* bcc Fe in Im-3m, Pd on Fe's site: DFT (PBEsol) on-site magnetic moment of the solute 0.5 Bohr magnetons, change in total magnetic moment due to the defect -0.2 Bohr magnetons
* amorphous In-Ga-Zn-O (In:Ga:Zn = 2:1:1), O atom (bonded to 4 In; 2.72 Å from the defect) at an O vacancy holding one H (charge +1; as H on metal; the missing O was bonded to 3 In; nearest metals In at 1.9 Å, In at 2.1 Å, In at 2.3 Å, In at 3.1 Å and Ga at 3.3 Å): LAK on r2SCAN geometries (remark: such values missed their lab check; a learned potential made the glass; the sign means little, as η is near 1) nuclear quadrupole coupling constant C_Q of ¹⁷O -3.15 MHz
* TiF4 on the Si-terminated TiSi2(111) slab (Strukturbericht C54, initial Cl adatom density 10.3 per nm²), 1.36 nm² cell: rev-vdW-DF2 (remark: this method missed its lab check on clean surfaces; the surface itself rearranges; the layer rearranges into a lower form than its reference; may include a further rebuilding of the surface) energy of adsorption (negative = exothermic) -0.31 eV, adsorption energy difference from the bare surface (positive if weaker) -0.09 eV
* amorphous In-Ga-Zn oxide (In:Ga:Zn = 4:1:1), Ga atom (bonded to 4 O; 3.93 Å from the defect) at an O vacancy (charge +2; the missing O was bonded to 4 In; nearest metals In at 2.2 Å, In at 2.4 Å, In at 2.5 Å, In at 2.7 Å and In at 3.6 Å): LAK on r2SCAN geometries (remark: such values missed their lab check; a learned potential made the glass; the sign means little, as η is near 1) ⁷¹Ga quadrupole coupling C_Q (eQV_zz/h) -8.2 MHz
* amorphous SiO2 with 4.1 OH per nm², O atom (bonded to C and Hf; accepting an H bond from O; one of 4 alike) of intact adsorbed Hf(OiPr)4, coverage 0.34 per nm²: r2SCAN on r2SCAN+rVV10 geometries (remark: one small patch, and a learned potential made the glass; the surface is metastable, as it has a lower form; at best metastable, as a reacted form is lower) ground-state Bader charge of O -1.24 e, net Bader charge of the core-ionized oxygen atom, core-hole charge included -0.72 e, core-hole-induced increase in the adsorbate's Bader electron count (overestimates CT) 0.09, initial-state O 1s CLS range over like atoms (max − min) 0.24 eV
* aqueous conversion of [Bi(C2H8N2)2(H2O)4]³⁺ (distorted dodecahedral, singlet, ligand bound by 4 amine N) to [Bi(C2H8N2)(C2H9N2)(OH)(H2O)2]³⁺ (pentagonal pyramidal, singlet, ligand bound by 3 amine N, protonated at amine N), balanced by liquid water; ligand, in any protonation state: ethylenediamine: ωB97M-V/SMD//B3LYP-D4 with no outer waters (remark: not checked against measurements) standard Gibbs free energy change at 25 °C -6.8 kJ/mol
* surface reaction HCHO* → HCO* + H* over η2-CuAl(001) (Al/Cu termination, b < c < a setting): r2SCAN+rVV10//rev-vdW-DF2 (remark: the same calculation in rev-vdW-DF2 missed its lab check) transition-state energy relative to the adsorbed reactant 0.88 eV, transition-state energy relative to the gas-phase reactant -1.35 eV
* cubic La2O3, Mg replacing La, on the 8a site with 6 O neighbours at a mean 2.45 Å: DFT (r2SCAN) Bader charge on Mg for defect charge state q = +2 1.76 e, Bader charge on Mg for defect charge state q = +1 1.76 e, Bader charge on Mg for defect charge state q = -1 1.76 e
* reaction Cu(acac)2* + H* → Cu(acac)* + Hacac* on Al-terminated θ-CuAl2(001) precovered with 16.4 H per nm², 1.83 nm² cell, Hacac: acetylacetone (enol), acac: acetylacetonate: optB88-vdW//rev-vdW-DF2 (remark: the same calculation in rev-vdW-DF2 missed its lab check on clean surfaces' barriers; the surface itself rearranges; the layer rearranges into a higher form than its reference, and a lower one may exist; may include a further rebuilding of the surface; the clean surface was searched harder than the layer; only an estimate, as no saddle converged; it binds differently on the clean surface; the clean surface's cell may differ in width; further bonds break past the saddle) transition-state destabilization relative to the clean surface, both energies referenced to the gas (positive = less stable) 0.08 eV
* ordered Hf0.5Zr0.5O2 in Pc, La replacing Zr complexed with N replacing O, polar orthorhombic phase, Hf and Zr in alternate (001) planes, charge +1, spin 1/2, on the O site with 2 Hf and 2 Zr at a mean 2.19 Å, about C1 symmetry, nucleus: La with 7 O at 2.26 to 2.73 Å and 1 N at 2.67 Å, part of the defect, 2.67 Å from the atom with the most spin: DD-PBE0 on HSE06 geometries Voronoi atomic spin population ρ 0.003 electrons
* 4H-SiC, F replacing C complexed with P replacing C, 4H polytype, charge +1, spin 1/2, on the quasi-cubic site of C and the quasi-cubic site of C, about C1 symmetry, nucleus: Si with 2 C at 1.86 to 1.89 Å, 1 P at 2.24 Å and 1 Si at 2.48 Å, 3.19 Å from the atom with the most spin: hybrid DFT (HSE06) (remark: rough, as it's sensitive to the k-mesh; the isotropic part lacks core polarization) smallest-magnitude principal value of the ²⁹Si hyperfine tensor 0.81 MHz, middle principal silicon-29 HFC value by magnitude 5.77 MHz, ²⁹Si principal hyperfine coupling constant of largest magnitude -16.0 MHz
* gas-phase TS for protolytic formation of Ta(NH2)2Br3 from Ta(NH2)Br4 and NH3 with release of HBr, singlet path, step 1 of 2: ωB97X-D3(BJ) r(H–Br) for the bond made in the reaction 2.15 Å, MBO of the H–Br bond that forms in the reaction 0.25
* amorphous In-Ga-Zn-O (In:Ga:Zn = 3:2:1), O atom (bonded to 2 In and 1 Ga; 2.81 Å from the defect) at interstitial H (charge -1; as a hydroxyl; nearest metals Ga at 2.5 Å, In at 2.7 Å, In at 2.9 Å, In at 2.9 Å and In at 3.0 Å): HSE06 on r2SCAN geometries (remark: such values missed their lab check; a learned potential made the glass; it may ionize in a larger cell; metals trap two of the electrons, and in HSE06 such forms are almost never as stable as charge +1; includes a lasting rearrangement of the glass) nuclear quadrupole coupling constant C_Q of ¹⁷O 5.71 MHz
* Ca-substituted Pbca Hf0.25Zr0.75O2 (antipolar orthorhombic), Ca/(all cations) = 3.12%, compensating O vacancy site fraction = 1.56%, stress-free, one quasi-random Zr24Hf7CaO63 cell: HSE06 on r2SCAN+rVV10 geometries (remark: not checked against measurements) calculated VBM–CBM gap (counting any defect levels) 5.23 eV
* α-Ga2O3 in R-3c, Fe replacing Ga, charge +2, 3 unpaired electrons, no free-carrier scattering, averaged over directions: HSE06 (partly with r2SCAN force constants) + T-matrix and Boltzmann transport (remark: the same calculation in r2SCAN missed its lab check on dopants that give free carriers; the defect's scattering is probably a little low; leaves out scattering by the defect's spin or reorientation) defect concentration for a 10% reduction in lattice thermal conductivity at 300 K 1.1e+20 cm⁻³
* amorphous In-Zn mixed oxide with a molar In-to-Zn ratio of 2:1, 96 O atoms, defect-free, quenched sample 7: r2SCAN with semicore states (remark: such values missed their lab check; a learned potential made the glass) avg. ¹⁷O QCC magnitude (C_Q, all sites) 2.74 MHz, ¹⁷O QCC C_Q (mean magnitude over the 20 oxygen atoms coordinated to 3 metal centers) 4.07 MHz, ¹⁷O QCC C_Q (mean magnitude over the 76 oxygen atoms coordinated to 4 metal centers) 2.39 MHz
* OH on unpassivated GaSb(110), coverage 0.63 per nm², intact: r2SCAN+rVV10 (remark: this method missed its lab check) adsorption energy, defined as E(adsorbate/surface) − E(surface) − E(free adsorbate) -2.83 eV
* gaseous SbCl3(PH3), name: trichloro(phosphine)antimony: binary-encounter-Bethe (BEB) theory on G0W0 levels//ωB97X-D3(BJ) (remark: this method missed its lab check) peak value of the total electron ionisation cross-section Q_ion 20.1 Å²
* NbSi2 in P6222, interstitial Rh: optB86b-vdW on r2SCAN geometries (remark: not checked against measurements) heat of solution of Rh from bulk rhodium 1.89 eV
* NbF4I + HI → NbF3I2 + HF (gas-phase protonolysis): CCSD(T)//ωB97X-D3(BJ) (remark: the same calculation in ωB97M-V missed its lab check on transition metals' reaction enthalpies) ΔH of reaction at 298 K 28.7 kJ/mol
* amorphous Ga-Zn mixed oxide with a molar Ga-to-Zn ratio of 1:1, O atom (bonded to 1 Ga and 2 Zn; 2.89 Å from the defect) at interstitial H (charge +1; as a hydroxyl; nearest metals Zn at 2.4 Å, Zn at 2.4 Å, Zn at 2.6 Å, Ga at 2.7 Å and Zn at 2.7 Å): DFT (r2SCAN) (remark: not checked against measurements; a learned potential made the glass; includes a lasting rearrangement of the glass; without the cell's charged background, about 0.2 eV higher per unit of positive charge; with the core hole its sign may differ) O 1s XPS binding energy shift (initial-state approximation) referenced to the mean of all O sites in the defect-free film -0.25 eV, change in the atom's initial-state O 1s binding energy on introducing the defect 0.04 eV
* BAs in F-43m, B-site In at the 30° As-core Shockley partial, Burgers vector 1/6⟨112⟩, line along ⟨110⟩, glide plane (111), core structure: glide set, with its core atoms paired along the line, one defect per 13.5 Å of line: DFT (r2SCAN) distance between indium and its closest atom in the bulk, charge 0 2.41 Å, Löwdin atomic charge on In in the bulk (q = 0) 0.17 e, bulk defect relaxation volume (q = 0) 24.1 Å³
* Tc-doped 2H-MoSe2 (P63/mmc) with 4.17% of Mo sites substituted (6.7×10²⁰ cm⁻³), bulk layered crystal, periodic array of neutral dopants, at the undoped r2SCAN+rVV10 lattice, lowest competing form, site symmetry -6m2: r2SCAN+rVV10 (remark: not checked against measurements) relative energy versus the ground-state form with site point symmetry mm2 0.06 eV, mean bond distance between the technetium atom and its first neighbours 2.506 Å, off-centre displacement of technetium 0.00 Å, total moment μ_tot per dopant 0.81 Bohr magnetons
* near-interface H_i at the GaN(1-100)/SiO2 interface, 2.1 Å into the amorphous SiO2 from interface 1, bonded to 1 O at charge +1, bonded to 1 Ga at charge -1: hybrid DFT (HSE06) (remark: one site in one model) spin-only total magnetic moment of the supercell, charge state +1 0.00 Bohr magnetons, H–O bond length, the shortest bond of the H atom, in charge state +1 1.010 Å, partial charge of the hydrogen atom from intrinsic atomic orbitals, charge state +1 0.39 e
* LaCl3(10-10), ligand transfer Cl* + Sn(acac)2 → acac* + SnCl(acac), which hands acac to a top La atom (originally bonded to 8 Cl), 1.96 nm² cell: RPBE//r2SCAN+rVV10 (remark: r2SCAN+rVV10 missed its lab check on barriers; a more strongly bound state lies off this path) max_(i<j) (Ej − Ei) along the reaction path, including desorption 0.61 eV
* elementary step Al(CH3)F* + * → Al(CH3)* + F* on Pt(111): r2SCAN+rVV10//rev-vdW-DF2 (remark: the same calculation in rev-vdW-DF2 missed its lab check; a bond is so stretched that an adsorbate may be little more than its pieces) transition-state energy relative to the adsorbed reactant 2.13 eV
* In-N bond breaking by HCl(aq) in InN modeled as an InCl2(H2O)-NHIn(OH)2(H2O) cluster, 3 further explicit waters, etchant at 1 mol/L, its parts already together, a path on which the metal first binds the new group: r2SCAN-D4/SMD//B3LYP-D4 (remark: this method missed its lab check; the change with temperature is unreliable; the metal has fewer neighbors than in many solids, so may react far more easily than its film; the metal may hold too few waters; ωB97M-V's barriers on metals are below measured ones; forms with a further bridge, which can be much lower, were left out) log10 of the pseudo-first-order Eyring rate constant per bond in s⁻¹ at 80 °C and 1 mol/L preassociated etchant 3.9
* ordered ZnSe0.25S0.75 in P-43m, Bi replacing Zn, an ordered alloy: hybrid DFT (HSE06) maximum stable charge state 1 e, minimum stable charge q_min -1 e
* gas-phase dissociative ionization e⁻ + Ge(NMe2)4 → Ge(NMe2)3 + NMe2⁺ (rearranged) + 2 e⁻: ωB97M-V//ωB97X-D3(BJ) (remark: not checked against measurements) thermochemical threshold at 0 K 8.89 eV
* bare (111)-oriented rhodium surface, ordered monolayer of the phosphonic acid C18H39O3P (R-PO(OH)2 → RPO3* + H2, R = octadecyl), 4.6 molecules per nm², 2 per cell: BEEF-vdW on rev-vdW-DF2 geometries (remark: not checked against measurements) ΔE_rxn per molecule (vs uncoated surface + gas, negative if favourable) -1.16 eV, work function of the unfunctionalized surface 5.36 eV
* H-passivated Si0.5Ge0.5(100)-2×1 (one H on every dimer atom) after an uptake of 2.4 HCl/nm², recoil ejection of Cl from the surface, kick along the outward normal to the Cl atom, which has 1 Cl-Si bond to the surface and is outermost, 1.22 nm² cell at 0 K: RPBE on r2SCAN geometries (remark: not checked against measurements) neutral Cl removal energy at frozen geometry 4.14 eV
* C in Fd-3m, substitutional Ti on the C site at the Lomer dislocation core, Burgers vector 1/2⟨110⟩, line along ⟨110⟩, glide plane (001), core structure: 5/7 ring, one defect per 10.1 Å of line: DFT (r2SCAN) (remark: not checked against measurements; the crystal between the cell's cores is strongly sheared) charge transition level ε(0/-1) at the dislocation core, relative to the bulk VBM 2.37 eV, charge transition level ε(-1/-2) at the dislocation core, relative to the bulk VBM 3.44 eV, 0/-1 charge-state transition energy in the bulk crystal, away from the dislocation, referenced to the bulk valence band edge 3.73 eV